{"formula": "TiCrMnC (titanium chromium manganese carbide)", "sg": "P4/nmm, tetragonal", "xc": "DFT (r2SCAN)", "atomic volume [Å3/atom]": 12.0}
{"formula": "LaTmMn2C2 (lanthanum thulium manganese carbide)", "sg": "P-4m2, tetragonal", "xc": "DFT (r2SCAN)", "remark": "4f moments left out", "magnetization M [μB/atom]": 0.00}
{"formula": "Na2Hf4V3N9 (sodium hafnium vanadium nitride)", "sg": "C2/m, monoclinic", "xc": "DFT (r2SCAN)", "atomic volume [Å3/atom]": 10.8}
{"formula": "TaN", "sg": "P-6m2", "xc": "DFT (PBEsol)", "ΔEf [eV/atom]": -1.32, "experimental value": "TaN (phase not stated): formation enthalpy -58.2 kcal/mol (298 K)"}
{"formula": "beryllium phosphide (Be3P2)", "sg": "I4_1/amd, tetragonal", "xc": "DFT (r2SCAN)", "shear modulus G [GPa]": 77, "Young's modulus [GPa]": 182}
{"formula": "Cr2ReO6 (chromium rhenium oxide)", "sg": "P4_2/mnm, tetragonal", "xc": "r2SCANh", "magnetization M [μB/atom]": 0.78}
{"formula": "TlFeTe2 (thallium iron telluride)", "sg": "P2_1/c, monoclinic", "xc": "hybrid DFT (HSE06)", "maximum local magnetic moment [μ_B]": 3.64, "spontaneous magnetization [T]": 0.00}
{"formula": "V2SiO4", "sg": "Fd-3m", "xc": "r2SCANh", "theoretical smallest direct gap [eV]": 2.79, "density ρ [g/cc]": 4.66, "formation energy with respect to competing phases [meV/atom]": -46}
{"formula": "Ag3NiNbO5", "sg": "P21", "xc": "r2SCAN+U", "atomic volume [Å3/atom]": 13.6}
{"formula": "NbCr2GaC2 (niobium chromium gallium carbide)", "sg": "P6_3/mmc, hexagonal", "case": "(0001) surface plane", "xc": "DFT (r2SCAN)", "γ_surf [J m-2]": 1.93}
{"formula": "Cs2HgS2 (cesium mercury sulfide)", "sg": "Pbam, orthorhombic", "xc": "r2SCAN+rVV10", "atomic volume [Å3/atom]": 36.3}
{"formula": "Ba3Zn2O5 (barium zinc oxide)", "sg": "P-1, triclinic", "xc": "DFT (r2SCAN)", "magnetization M [μB/atom]": 0.00}
{"formula": "Ni3Pd2 intermetallic", "sg": "R-3m, rhombohedral", "xc": "DFT (PBEsol)", "atomic volume [Å3/atom]": 12.3}
{"formula": "Zn2Co3O8 (zinc cobalt oxide)", "sg": "P6_3mc, hexagonal", "xc": "r2SCAN+U", "magnetization M [μB/atom]": 0.00}
{"formula": "LiBC", "sg": "P63/mmc", "xc": "DFT (r2SCAN)", "atomic volume [Å3/atom]": 7.6}
{"formula": "ZrTi2Fe2Rh3Sn3", "sg": "Imm2, orthorhombic", "xc": "DFT (r2SCAN)", "shear modulus G [GPa]": 61, "Young's modulus [GPa]": 161}
{"formula": "Tc2ZnSi3 (technetium zinc silicide)", "sg": "C2/c, monoclinic", "xc": "DFT (r2SCAN)", "atomic volume [Å3/atom]": 13.0}
{"formula": "NiZn2Al intermetallic", "sg": "Pm, monoclinic", "xc": "DFT (r2SCAN)", "density ρ [g/cc]": 6.79, "formation energy with respect to competing phases [meV/atom]": 48, "cohesive energy [eV/atom]": 3.11, "density of states at the Fermi level [per eV per atom]": 0.34}
{"formula": "Y3RuSb6 (yttrium ruthenium antimonide)", "sg": "P2_1/c, monoclinic", "xc": "r2SCAN+rVV10", "atomic volume [Å3/atom]": 28.3}
{"formula": "Ti24CrAl7", "sg": "P-6m2", "case": "double counting: fixed, bands: pbesol, kelvin: 600", "xc": "PBEsol+DMFT at 600 K with a fixed double counting, paramagnetic", "charge gap of the paramagnetic DMFT solution [eV]": 0.0, "DMFT quasiparticle mass enhancement m*/mb": 1.50, "Sommerfeld coefficient γ per formula unit from DMFT [mJ/(mol K²)]": 78.1, "long-lived local magnetic moment (DMFT) [μ_B]": 2.23, "instantaneous on-site magnetic moment m_inst (DMFT) [μ_B]": 3.02}
{"formula": "Cu3Si2Bi3", "sg": "P1, triclinic", "xc": "r2SCAN+rVV10", "atomic volume [Å3/atom]": 21.8}
{"formula": "Sc2V6Ru16ZnGe3Sb4", "sg": "R-3m, rhombohedral", "case": "double counting: fixed, bands: r2scan, kelvin: 600", "xc": "r2SCAN+DMFT at 600 K with a fixed double counting, paramagnetic", "charge gap of the paramagnetic DMFT solution [eV]": 0.0, "maximum persistent local magnetic moment along one axis in the paramagnetic state (DMFT) [μ_B]": 0.80, "largest DMFT instantaneous local moment m_inst along the spin quantisation axis [μ_B]": 1.91}
{"formula": "Y2O2(CN2)", "sg": "P-3m1", "xc": "DFT (r2SCAN)", "magnetization M [μB/atom]": 0.00}
{"formula": "Os2TaAl intermetallic", "sg": "P4/mmm, tetragonal", "xc": "DFT (r2SCAN)", "ΔEf [eV/atom]": -0.58}